[HSE06 on r2SCAN geometries] amorphous InGaZnO4 with a low mass density of 5.24 g cm⁻³, O atom (bonded to 1 In and 2 Ga; 2.62 Å from the defect) at an O vacancy holding one H (charge -1; as H on metal; the missing O was bonded to 1 In, 1 Ga and 1 Zn; nearest metals Ga at 1.8 Å, Zn at 2.1 Å, In at 2.3 Å, Zn at 2.9 Å and Zn at 3.2 Å) (remark: such values missed their lab check; a learned potential made the glass; it may ionize in a larger cell; metals trap two of the electrons, and in HSE06 such forms are almost never as stable as charge +1): C_Q (e²qQ/h) of ¹⁷O = 6.06 MHz